{"formula": "Ti5Co7", "sg": "P-3m1", "case": "(10-10) surface, 12.4 Å film", "xc": "PBEsol", "surface formation energy [J/m²]": 2.8}